Calculated properties

MgPtZn [Imma] by r2SCAN -> shortest Zn–Zn distance 2.48 Å, shortest Pt–Zn distance 2.56 Å, shortest Mg–Pt distance 2.92 Å